Computed values

[PBEsol] YAuIn [P-62m], (10-10) surface, 19.8 Å film: density of states within about 0.2 eV of the Fermi energy = 0.583 states/eV per atom
[optPBE-vdW] UTcC2 [Pnma], (001) surface, 5.5 Å film: density of states within about 0.2 eV of the Fermi energy = 1.397 states/eV per atom
[PBEsol] Hf3MoRu2 [P4/mmm, tetragonal], (110) slab, 6.8 Å thin film: density of states within about 0.2 eV of the Fermi energy = 1.234 states/eV per atom
[LDA] UPt [Cmcm], (001) surface, 7.9 Å film: density of states within about 0.2 eV of the Fermi energy = 2.643 states/eV per atom, spin polarization P close to the Fermi level = 44.07 %, max. atomic spin moment ms = 1.496 Bohr magnetons